DFT results

Crystal, Symmetry, Functional, Average net Bader charge per Mn atom [e], Average net Bader charge per Rh atom [e], Average net Bader charge per Au atom [e]
Au2MnRh, "P4/mmm, #123", DFT-r2SCAN, 1.03, -0.19, -0.42